DFT results

CdBeSe2 (Pna2_1, orthorhombic) by r²SCAN+rVV10 -> flatness of the equilibrium shape 1.02, mean surface energy of the equilibrium shape 0.578 J/m², formation energy of a 5 nm particle -0.711 eV per atom
TlAsTe2 (R3m, rhombohedral) by r²SCAN+rVV10 -> flatness of the equilibrium shape 1
AgCrSe2 (R3m, rhombohedral) by r2SCAN -> flatness of the equilibrium shape 1
Sr3As4 (Fdd2, orthorhombic) by r²SCAN+rVV10 -> flatness of the equilibrium shape 1.06, mean surface energy of the equilibrium shape 0.691 J/m²